Computed values

- a free-standing (001) film of 6 cation layers cut from monoclinic (P21/c) Hf0.5Zr0.5O2, Hf and Zr in alternate planes, with 4 H2O taken up on each face per 27 Å² cell: r²SCAN+rVV10 (remark: not checked against measurements) tensile surface stress along the 5.11 Å in-plane lattice vector (compression negative) -0.98 N/m, surface stress in the in-plane direction orthogonal to the 5.11 Å edge of the surface cell (positive values tensile) -2.00 N/m, magnitude of the surface shear stress along the 5.11 Å cell edge 0.42 N/m